Computed values

Compound & Case & Functional & Remark & Mean cation–O bond length for 4-coordinate O on the positively polarized surface [Å] & Mean QTAIM charge of O with 4 nearest-neighbour cations at the polarisation's positive face [e] & Mean bond length ⟨d⟩ between OH and its 2 cation neighbours on the face with positive bound charge [Å] & Average net Bader charge of 2-fold cation-coordinated OH at the positive polar surface [e] \\
\hline
a free-standing (100) film of 6 cation layers cut from polar orthorhombic (Pca21) Hf0.5Zr0.5O2 & polar axis c, Hf and Zr in alternate planes, with 1 HCl taken up on each face per 26 Å² cell & r²SCAN+rVV10 & not checked against measurements & 2.18 & -1.33 & 2.12 & -0.68 \\